Calculated properties

formula; space group; system; method; remark; result
orthorhombic ordered MoSe1.5Te0.5; Imm2, no. 44; (010) in-plane biaxial strain of -0.75%; PBE+D3(BJ); -; "energy relative to the unstrained cell 1.604 meV/atom; mean in-plane stress, positive in tension -1.537 GPa"
orthorhombic ordered CsCl0.25Br0.75; Cmmm, no. 65; (001) in-plane biaxial strain of -0.5%; PBE; -; "energy relative to the unstrained cell 0.223 meV/atom; mean in-plane stress, positive in tension -0.160 GPa"
monoclinic niobium oxydiiodide (NbOI2); C2, no. 5; ε_[001] = -3%, uniaxial; r²SCAN+rVV10; -; "energy relative to the unstrained cell 7.542 meV/atom; uniaxial stress, positive in tension -3.045 GPa"
epsilon-FeSi; P213; +2% biaxial strain in the (111) plane, other dimensions held; TPSS; -; "energy relative to the unstrained cell 15.08 meV/atom; mean in-plane stress, positive in tension 10.81 GPa"
tetragonal Ba2LaAg3O6; P4/mmm, no. 123; +4.5% biaxial strain parallel to (110), zero out-of-plane strain; PBEsol; -; "energy relative to the unstrained cell 36.35 meV/atom; mean in-plane stress, positive in tension 6.961 GPa"
tetragonal Li3AgCl3Br; I4mm, no. 107; ε_[110] = -2%, uniaxial; PBE+D3; -; "energy relative to the unstrained cell 1.042 meV/atom; uniaxial stress, positive in tension -0.863 GPa"
Cd4ZnS3Se2; R3m; +1.6% biaxial strain in the (0001) plane; MACE-MPA-0 (machine-learned potential); -; "energy relative to the unstrained cell 3.385 meV/atom; mean in-plane stress, positive in tension 1.258 GPa"
cubic CdPb3Te4; Pm-3m, no. 221; (001) in-plane biaxial strain of +0.8%; PBEsol; -; "energy relative to the unstrained cell 1.556 meV/atom; mean in-plane stress, positive in tension 0.960 GPa"
trigonal ordered ZnS0.5Se0.5; P3m1, no. 156; ε_[11-20] = +4.5%, uniaxial; Stillinger-Weber (force field); -; "energy relative to the unstrained cell 11.32 meV/atom; uniaxial stress, positive in tension 3.922 GPa"
orthorhombic Cd2ZnSTe2; Imm2, no. 44; (001) in-plane biaxial strain of +2%; PBE+D3; -; "energy relative to the unstrained cell 2.964 meV/atom; mean in-plane stress, positive in tension 0.886 GPa"
monoclinic In2GaAs3; Cc, no. 9; sheared by +3% between the [001] and [010] axes; PET-MAD-S 1.6 (machine-learned potential); -; "energy relative to the unstrained cell 2.553 meV/atom; shear stress 1.011 GPa"
SnSi2Ge3; P3m1; +1% biaxial strain in the (0001) plane, other dimensions held; GFN1-xTB (tight binding); -; "energy relative to the unstrained cell 2.302 meV/atom; mean in-plane stress, positive in tension 1.504 GPa"
monoclinic ordered WS1.5Se0.5; Cm, no. 8; (100) in-plane biaxial strain of -2%; PBE0; doubtful: it includes the strain energy of another functional's geometry; energy relative to the unstrained cell 16.25 meV/atom
tetragonal Sr2GaNbO6; P4/mmm, no. 123; sheared by +1.2% between the [100] and [001] axes; PBEsol; -; "energy relative to the unstrained cell 0.515 meV/atom; shear stress 1.089 GPa"
monoclinic ordered In0.5Ga0.5AlO3; Cm, no. 8; (010) in-plane biaxial strain of +3%; PET-OMat-S (machine-learned potential); -; "energy relative to the unstrained cell 19.26 meV/atom; mean in-plane stress, positive in tension 8.849 GPa"
monoclinic Sc2InAl3N6; Cm, no. 8; (001) in-plane biaxial strain of -4.5%; PET-OMat-S (machine-learned potential); -; "energy relative to the unstrained cell 48.43 meV/atom; mean in-plane stress, positive in tension -15.02 GPa"